Computed values

formula & space group & case & method & remark & result \\
\hline
SrInP & P3m1 & - & r2SCAN & - & theoretical smallest valence-to-conduction band gap at the same k-point 0.891 eV \\
tantalum vanadium nitride TaV2N3 & #186 & - & MACE-MPA-0 (machine-learned potential) & doubtful: it relaxed to a cell whose proportions differ from the given one's by over 8% & min. optical phonon freq. at Γ (imag. as negative) 25.77 cm⁻¹ \\
TaNbSi3C5 & #156 & at 6 GPa & PBEsol & doubtful: the average over energy may be far from the value at the Fermi level itself, and can even change the other way & D(E) averaged from about 0.2 eV below to about 0.2 eV above EF 0.355 states/eV per atom \\
Ba4SeS2Te & #47 & +1.5% uniaxial strain along [001], other dimensions held & N12 & - & ΔE vs. the undeformed cell 1.385 meV per atom; stress along the uniaxial loading direction (positive for tension) 0.948 GPa \\
SnSe (tin monoselenide) & #42 & at 1 GPa & rVV10 & without LO-TO splitting & maximum zone-center phonon frequency (no LO-TO splitting) 157 cm⁻¹ \\
In3GaAl2N6 & P3m1 & - & r2SCAN & - & a 3.327 Å; cell length c 16.41 Å; D_calc 5.831 g/cm3; average nearest-neighbour interatomic distance 1.976 Å \\
MgGa2Se4 (magnesium gallium selenide) & #63 & - & SevenNet-0 (machine-learned potential) & - & formation energy from the elements -0.57 eV/atom \\
manganese cobalt germanide Mn3Co4Ge & #139 & +1.6% biaxial strain in the (100) plane, other dimensions held & PET-OMat-S (machine-learned potential) & - & min. optical phonon freq. at Γ (imag. as negative) 149.8 cm⁻¹ \\
lutetium tantalum niobium selenide Lu2TaNbSe8 & #5 & - & rev-vdW-DF2 & - & V/N 24.1 Å³/atom \\
Ti2Zr2GeSi & #99 & - & PBEsol & without LO-TO splitting & maximum zone-center phonon frequency (no LO-TO splitting) 361 cm⁻¹ \\
Na2Mg2AsSb & #99 & - & WC & - & effective mass of electrons 0.14 m0 \\
Zr2VIn3 intermetallic & #166 & on the lattice of Zr2VAl3 & PBEsol & - & D(E) averaged from about 0.2 eV below to about 0.2 eV above EF 0.796 states/eV per atom; spin polarization near EF -3.24 %; maximum site-projected spin moment 0.583 μB \\